Computed values

In4Al2N3As3 [P3m1, no. 156]
functional: r2SCAN
theoretical density: 5.488 g/cc
mean nearest-neighbor separation: 2.260 Å
unit-cell parameter a: 3.775 Å
unit cell dimension c: 19.12 Å
⟨d_NN⟩ (Al site, 4-fold coordination): 2.331 Å

TiIrCu4 [F-43m], +2.4% biaxial strain in the (001) plane
functional: r2SCAN
theoretical density: 10.70 g/cc
mean nearest-neighbor separation: 2.489 Å
shortest Cu nearest-neighbour distance: 2.365 Å
distance from Cu to its farthest first-shell neighbor: 2.422 Å
lattice strain Δd/d_0 of the (001) planes: -2.023 %